First-principles data

DFT-r2SCAN run on AgTaS3 [Cc] finished: net moment = 0.00 μB per atom
DFT-r2SCAN run on orthorhombic Sc2NbO5 [Pmmn] finished: net moment = 0.00 μB per atom
r2SCAN+rVV10 run on BrF5 [Cmc21] finished: energy of formation = -1.03 eV per atom
DFT-HSE06 run on monoclinic Y2NiSiO6 [P2_1] finished: volume = 12.2 Å³ per atom
DFT-r2SCAN run on Li2GeS3 [Cmc21] finished: density = 2.47 g/cm³, energy above competing phases = -20 meV/atom, cohesive energy = 3.68 eV/atom
DFT-r2SCAN run on rhombohedral Na5PI2 [R-3m] finished: volume = 31.9 Å³ per atom
DFT-r2SCAN run on orthorhombic Si4C2ON2 [Pnma] finished: bulk modulus = 124 GPa
DFT-r2SCAN run on NiTh3SiO5 [P4/nmm] finished: net moment = 0.00 μB per atom
r2SCAN+U run on LiFeRh2O5 [P21/m] finished: net moment = 0.00 μB per atom
DFT-r2SCAN run on YGe3N3 [P6322] finished: net moment = 0.00 μB per atom
DFT-r2SCAN run on orthorhombic DyMo2Fe10 [Immm] (remark: 4f moments left out) finished: largest atomic moment = 2.94 μB, magnetisation = 1.53 T, size of the spin polarisation at Fermi level = 33 %, lead of parallel spins over the best other order = 114 meV per magnetic atom [lab value: DyMo2Fe10 (ThMn12 type, I4/mmm): saturation moment per atom 0.338 μB (4.2 K)]
DFT-r2SCAN run on trigonal MgAlNbWN4 [P3m1] finished: density = 8.24 g/cm³, energy above competing phases = 119 meV/atom, cohesive energy = 6.02 eV/atom
DFT-r2SCAN run on hexagonal Zn2TiMoN4 [P6_3/mmc] finished: volume = 10.6 Å³ per atom
DFT-r2SCAN run on tetragonal Tm3ScV4Ge4 [P4mm] (remark: 4f moments left out) finished: net moment = 0.00 μB per atom
PET-MAD, harmonic, on a structure that the potential relaxed and DFT didn't run on GaSi3 [Cmce] finished: lowest optical phonon at Γ (negative if imaginary) by a learned potential = -26 cm⁻¹, highest phonon at Γ without the LO shift by a learned potential = 514 cm⁻¹, lowest phonon among the waves that double the cell (negative if imaginary) by a learned potential = -32 cm⁻¹, most imaginary phonon (negative, or 0 if there is none) by a learned potential = -32 cm⁻¹, top of the phonon spectrum by a learned potential = 514 cm⁻¹
r2SCAN+rVV10 run on orthorhombic MgBeS2 [Pmn2_1] finished: net moment = 0.00 μB per atom
PBEsol+DMFT at 600 K with a fixed double counting, paramagnetic run on orthorhombic Co7Pd2B [Cmcm], double counting: fixed, bands: pbesol, kelvin: 600 finished: paramagnet's gap by DMFT = 0.0 eV, mass enhancement by DMFT = 3.11, electronic heat capacity coefficient γ by DMFT, per formula unit = 241.9 mJ/(mol K²), paramagnet's largest lasting local moment along one axis by DMFT = 1.20 μB, largest instantaneous local moment along one axis by DMFT = 1.74 μB
DFT-r2SCAN run on orthorhombic Ba2GeS4 [Pnma] finished: density = 4.10 g/cm³, energy above competing phases = 18 meV/atom, cohesive energy = 4.52 eV/atom [lab value: density 4.19 g/cm³ (orthorhombic, calculated from X-ray cell)]
RPBE against the same mixture run on Ta2VC2 [R-3m], compare: mixture finished: energy in RPBE above the mixture of its competing phases = 65 meV per atom
r2SCAN+U+rVV10 run on triclinic Bi2FePdO6 [P-1] finished: volume = 12.7 Å³ per atom
r2SCAN+rVV10 run on monoclinic IrSb2O5 [Cc] finished: density = 8.66 g/cm³, energy above competing phases = 95 meV/atom, cohesive energy = 4.70 eV/atom, states at Fermi level = 0.16 per eV per atom
DFT-r2SCAN run on trigonal Mg4Nb2O9 [P-3c1] finished: shear modulus = 80 GPa, Young's modulus = 206 GPa
the learned potential PET-OMATPES, at its own relaxed structure and not DFT's run on W2FePd [Pmma] finished: volume in a learned potential, at its own relaxed structure = 15.08 Å³ per atom, formation energy in a learned potential, at its own relaxed structures = 0.014 eV per atom, energy above rivals in a learned potential, at its own relaxed structures = 79 meV per atom
r2SCAN+DMFT at 600 K with J = 0.9 eV and a fixed double counting run on cubic Mn2TiSn [Fm-3m], j: 0.9, double counting: fixed, bands: r2scan, kelvin: 600 finished: magnetic ions' share of the states at the poorer edge of the gap by DMFT, taken as 0 if there is no gap or a wide band sets it = 0.00 %